{"formula": "SrPtSn3", "sg": "I4mm", "xc": "r²SCAN", "bulk modulus B [GPa]": 70}